Calculated properties

Crystal  System  Functional  Remark  Result
the aqueous cleavage of the Si-N bond of Si(NH2)2F-NHSiH3 (a cluster model of silicon nitride) by water  2 further explicit waters, in pure water, associative path  PBE0-D3(BJ)/SMD//B3LYP-D4  this method missed its lab check; the change with temperature is unreliable; ωB97M-V's Si-N barriers are far below those from measured etch rates  log₁₀(k_TST/s⁻¹) per bond (pure H₂O, 80 °C) 3.0; log₁₀(k_TST/s⁻¹) per bond (pure H₂O, 160 °C) 2.8
reaction of the OH⁻ anion with WO2(OH)–OWO2OH (model compound for WO3) that cleaves the W–O linkage in water  1 further explicit water, etchant at 1 mol/L, hydrolysis  LC-ωPBE-D3(BJ)/SMD//B3LYP-D4  this method missed its lab check; the change with temperature is unreliable; the metal has fewer neighbors than in many solids, so may react far more easily than its film; the metal may hold too few waters; with so few waters the separated reactants lie too high, so the etchant seems too reactive; ωB97M-V's barriers on metals are below measured ones; forms with a further bridge, which can be much lower, were left out  log10 of the Eyring rate constant per bond (s⁻¹) at 80 °C and 1 M etchant 11.5
reaction of the OH⁻ anion with Si(OH)2F–OSiH3 (model compound for SiO2) that cleaves the Si–O linkage in water  no further explicit waters, etchant at 1 mol/L, associative path  LC-ωPBE-D3(BJ)/SMD//B3LYP-D4  this method missed its lab check; the change with temperature is unreliable; with so few waters the separated reactants lie too high, so the etchant seems too reactive  log10 of the Eyring rate constant per bond (s⁻¹) at 80 °C and 1 M etchant 4.2
the aqueous oxidation of the Si-Si bond of Si(SiH3)(OH)2-SiH3 (a cluster model of silicon) by H2O2 with H3O⁺  3 further explicit waters, etchant at 1 mol/L, its parts already together, multistep oxidation  r²SCAN-D4/SMD//B3LYP-D4  this method missed its lab check; the change with temperature is unreliable  per-bond log10 TST rate (rate in s⁻¹) for 1 M preassociated etchant at T = 80 °C 3.8
the aqueous cleavage of the Si-Si bond of Si(SiH3)F2-SiH3 (a cluster model of silicon) by HF  1 further explicit water, etchant at 1 mol/L, direct path with no adduct  r²SCAN-D4/SMD//B3LYP-D4  this method missed its lab check; the change with temperature is unreliable  log10 of the Eyring rate constant per bond (s⁻¹) at 80 °C and 1 M etchant -4.0
the aqueous cleavage of the Si-Si bond of SiH3-SiH3 (a cluster model of silicon) by F⁻  3 further explicit waters, etchant at 1 mol/L, associative path  r²SCAN-D4/SMD//B3LYP-D4  this method missed its lab check; the change with temperature is unreliable  log10 of the Eyring rate constant per bond (s⁻¹) at 80 °C and 1 M etchant -2.2
Y–O bond cleavage in Y(OH)F(H2O)-OY(OH)2(H2O) (a cluster model of Y2O3) by HF in aqueous solution  extra explicit waters: 3, etchant: 1 M, path: new group binds to the metal first  r²SCAN-D4/SMD//B3LYP-D4  this method missed its lab check; the change with temperature is unreliable; another path, with a much lower barrier, may be taken instead; the metal has fewer neighbors than in many solids, so may react far more easily than its film; the metal may hold too few waters; ωB97M-V's barriers on metals are below measured ones; forms with a further bridge, which can be much lower, were left out  log10 of the Eyring rate constant per bond (s⁻¹) at 80 °C and 1 M etchant 6.9
Ge–Si bond cleavage in Ge(SiH3)(OH)2-SiH3 (a cluster model of SiGe) by H3PO4 in aqueous solution  3 additional explicit water molecules, 1 M etchant, direct pathway without adduct formation  ωB97M-V/C-PCM//B3LYP-D4  this method missed its lab check; the change with temperature is unreliable; ωB97M-V's barriers for Ge and SiGe are far above those from measured etch rates  log10 of the Eyring rate constant per bond (s⁻¹) at 80 °C and 1 M etchant -13.8; log10 of the Eyring rate constant per bond (s⁻¹) at 160 °C and 1 M etchant -11.0
cleavage of the Si–Si bond in the Si cluster model Si(SiH3)2F-SiH3 by aqueous HF2⁻  plus 3 explicit H2O, etchant conc. 1 M, proceeding associatively  PBE0-D3(BJ)/SMD//B3LYP-D4  this method missed its lab check; the change with temperature is unreliable; B3LYP-D4 and ωB97M-V disagree, so the saddle may be misplaced  log10 of the Eyring rate constant per bond (s⁻¹) at 80 °C and 1 M etchant -1.6
the aqueous cleavage of the Si-O bond of Si(OSiH3)F2-OSiH3 (a cluster model of SiO2) by HF with HCl  3 further explicit waters, etchant at 1 mol/L, its parts already together, associative path  LC-ωPBE-D3(BJ)/SMD//B3LYP-D4  this method missed its lab check; the change with temperature is unreliable  per-bond log10 TST rate (rate in s⁻¹) for 1 M preassociated etchant at T = 80 °C 3.5
the aqueous cleavage of the Sn-N bond of Sn(OH)3-NHSn(OH)3 (a cluster model of the oxidised surface of a nitride of Sn) by HF with H3O⁺  3 further explicit waters, etchant at 1 mol/L, its parts already together, a path on which the metal first binds the new group  PBE0-D3(BJ)/SMD//B3LYP-D4  this method missed its lab check; the change with temperature is unreliable; the metal has fewer neighbors than in many solids, so may react far more easily than its film; the metal may hold too few waters; ωB97M-V's barriers on metals are below measured ones; forms with a further bridge, which can be much lower, were left out  per-bond log10 TST rate (rate in s⁻¹) for 1 M preassociated etchant at T = 80 °C 2.1
the aqueous cleavage of the Sn-O bond of Sn(CH3)(OH)2-OSn(OH)2CH3 (a cluster model of a tin-oxo resist) by HF2⁻  3 further explicit waters, etchant at 1 mol/L, a path on which the metal first binds the new group  LC-ωPBE-D3(BJ)/SMD//B3LYP-D4  this method missed its lab check; the change with temperature is unreliable; the metal has fewer neighbors than in many solids, so may react far more easily than its film; the metal may hold too few waters; ωB97M-V's barriers on metals are below measured ones; forms with a further bridge, which can be much lower, were left out  log10 of the Eyring rate constant per bond (s⁻¹) at 80 °C and 1 M etchant 8.7